Computed values

CsKRb2Zr2F12 (P3m1) by DFT-r2SCAN -> density 3.978 g/cm³, mean distance to the nearest neighbour 2.213 Å, lattice constant a 6.156 Å, lattice constant c 9.582 Å, mean distance from Cs to its 12 nearest neighbours 3.106 Å, mean distance from K to its 12 nearest neighbours 3.037 Å